{"compound": "3C-silicon carbide", "space_group": "F4̄3m, No. 216", "system": "substitutional O on the C site neighboring a C vacancy defect (O_C–Vac_C), ground-state structure at each charge state q", "method": "r2SCAN meta-GGA", "remark": "not checked against measurements", "charge-state +2 relaxation volume, Fermi level pinned to the valence band edge [Å^3]": -1.5, "ΔV_rel (q = +2, EF = EC) [Å^3]": -2.4, "min. slope of formation energy vs. (001) biaxial tensile strain across orientational variants of the defect, q = +2, EF = VBM [meV/%]": 9, "biaxial strain coefficient of the defect formation energy ((001) plane, tensile positive), highest value over all orientations, charge state +2, Fermi energy at the valence-band edge [meV/%]": 69, "strain derivative of the defect formation energy for uniaxial stress along [110] (tensile strain positive), charge state +2, EF at the VBM, minimum over defect orientations [meV/%]": -133, "maximum strain derivative of the defect formation energy over orientations, uniaxial tension along [110], charge state +2, Fermi level at the VBM [meV/%]": 142}
{"compound": "monoclinic HfO2", "space_group": "P21/c", "system": "N on O's site next to Ti on Hf's site, in its lowest form at each charge", "method": "r2SCAN meta-GGA", "remark": "not checked against measurements", "charge-state +2 relaxation volume, Fermi level pinned to the valence band edge [Å^3]": -2.5, "ΔV_rel (q = +2, EF = EC) [Å^3]": -0.8}